Task: estimate the r2SCAN meta-GGA result for interstitial Cl in Zn2Sn2As3N [C2] (remark: with the framework broken).
Answer: Cl binding energy (one added atom) -0.73 eV

Task: estimate the r2SCAN meta-GGA result for Cl$_{\mathrm{i}}$ in Fe$_{21}$Al$_{2}$B$_{6}$ [Fm-3m].
Answer: Cl binding energy (one added atom) -3.23 eV, relaxation volume of one Cl interstitial 15.2 Å^3 and ΔM$_{tot}$ of the cell on adding one Cl atom 1.35 Bohr magnetons

Task: estimate the r2SCAN meta-GGA result for Cl$_{\mathrm{i}}$ in copper manganese arsenide [Pnma] (remark: may include the filling of a band, for that concentration alone, with the framework broken).
Answer: Cl binding energy (one added atom) -2.17 eV

Task: estimate the r2SCAN meta-GGA result for Cl$_{\mathrm{i}}$ in Ta$_{3}$Al$_{2}$C [P4$_{1}$32].
Answer: Cl binding energy (one added atom) -5.31 eV, relaxation volume of one Cl interstitial 19.5 Å^3 and ΔM$_{tot}$ of the cell on adding one Cl atom 0.00 Bohr magnetons

Task: estimate the r2SCAN meta-GGA result for Cl$_{\mathrm{i}}$ in V$_{3}$Ga$_{2}$C [P4$_{1}$32] (remark: with one C atom pushed out of its site, with the framework broken).
Answer: Cl binding energy (one added atom) -5.17 eV

Task: estimate the r2SCAN meta-GGA result for interstitial Cl in Zr2Ti2GaC3 [P63/mmc] (remark: with one Ga atom pushed out of its site, with the framework broken).
Answer: Cl binding energy (one added atom) 0.74 eV